{"compound": "K2PtBr4", "space_group": "P4/mmm", "system": "+1% biaxial strain in the (001) plane", "method": "PBEsol", "mean electron effective mass [m_e]": 0.70}
{"compound": "InGaN2", "space_group": "P3m1", "system": "-1.2% isotropic strain within the (0001) plane", "method": "GFN1-xTB (tight binding)", "energy relative to the unstrained cell [meV/atom]": 2.109, "mean in-plane stress, positive in tension [GPa]": -1.966}
{"compound": "InAl2P2As", "space_group": "I-4m2", "method": "PBE+D3", "hole mass (harmonic mean over directions) [m_e]": 0.251}
{"compound": "B4AsN3", "space_group": "P-43m", "method": "GFN1-xTB (tight binding)", "energy of mixing from BN and BAs in the F-43m structure [meV/atom]": 572.0}